Simulation summary

1. TiO2 (structure type: anatase), (100) film at +1% biaxial strain, space group Imma, the ideal anatase cell's axes: DFT-PBEsol (remark: the same calculation in r2SCAN+rVV10 missed its lab check; r2SCAN+rVV10 missed a lab check of how strain shifts anatase's soft mode) a-axis soft-mode frequency 244 cm-1, b-axis soft-mode frequency 200 cm-1, soft-mode frequency along the c axis 318 cm-1, soft-mode fraction of the ionic dielectric tensor component ε_ion,aa 0.78, soft-mode fraction of the ionic dielectric constant along b 0.89, soft-mode share of the c-axis lattice permittivity 1
2. SrZrO3 (perovskite), (111) film at 0% biaxial strain, space group Pnma, pseudocubic axes a ≤ b ≤ c: r2SCAN+rVV10 (remark: this method missed its lab check; r2SCAN+rVV10 missed a lab check of how strain shifts anatase's soft mode) a-axis soft-mode frequency 117 cm-1, b-axis soft-mode frequency 145 cm-1, soft-mode frequency along the c axis 145 cm-1, soft-mode fraction of the ionic dielectric tensor component ε_ion,aa 0.26, soft-mode fraction of the ionic dielectric constant along b 0.16, soft-mode share of the c-axis lattice permittivity 0.16
3. rutile polymorph of TiO2, coherent (001) epitaxy on MoO2, film space group I-4, axes as in ideal rutile, chosen so that a ≤ b: DFT-PBEsol (remark: the same calculation in r2SCAN+rVV10 missed its lab check; r2SCAN+rVV10 missed a lab check of how strain shifts anatase's soft mode; undoped rutile TiO2 comes out much too soft) a-axis soft-mode frequency 134 cm-1, b-axis soft-mode frequency 134 cm-1, soft-mode frequency along the c axis 195 cm-1, soft-mode fraction of the ionic dielectric tensor component ε_ion,aa 0.48, soft-mode fraction of the ionic dielectric constant along b 0.48, soft-mode share of the c-axis lattice permittivity 0.60
4. anatase TiO2 with 2 Al for Ti and 1 O vacancy in 16 formula units, lowest arrangement found, stress-free, space group P2/m, the ideal anatase cell's axes a ≤ b: DFT-PBEsol (remark: the same calculation in r2SCAN+rVV10 missed its lab check) a-axis soft-mode frequency 198 cm-1, b-axis soft-mode frequency 144 cm-1, soft-mode frequency along the c axis 311 cm-1, soft-mode fraction of the ionic dielectric tensor component ε_ion,aa 0.12, soft-mode fraction of the ionic dielectric constant along b 0.12, soft-mode share of the c-axis lattice permittivity 0.17